First-principles data

At the r2SCAN meta-GGA level, the (110) surface of double perovskite Ba2ScNbO6 (space group Fm-3m) shows a surface energy γ of 1.33 J m⁻². At the DFT (PBEsol) level, rhombohedral Ce6SiO12 (space group R-3) shows a maximum local magnetic moment of 0.58 μ_B, a magnetization of 0.18 T, an abs(P(EF)) of 100 % and a FM stabilisation energy against the most favourable competing order of 10 meV per magnetic atom. At the r2SCAN meta-GGA level, rhombohedral TiTa4N5 (space group R-3m) shows a bulk modulus B0 of 343 GPa. According to r2SCAN meta-GGA, KIr2Ge2 (space group I4/mmm) has an E_form of -0.35 eV atom⁻¹. According to the study of a defect (r2SCAN, against HSE06's band edges), an oxygen vacancy (V_{O}) in scheelite LaNbO4 has an E_f(V_O) at EF = E_VBM + Eg/2 in the O-poor limit of 0.45 eV. According to r2SCAN meta-GGA, CsHf11Bi3 (space group P-3m1) has a volume of 27.0 Å³/atom. According to DD-r2SCANH with spin-orbit coupling, triclinic CaLu2ZrSeS5 (space group P1) has a calculated VBM–CBM gap of 2.62 eV. At the r2SCAN+U level, cubic Ba2CoUO6 (space group Fm-3m) shows a ρ_calc of 7.50 g/cm3 and an energy above the lowest-energy combination of other phases of -17 meV/atom.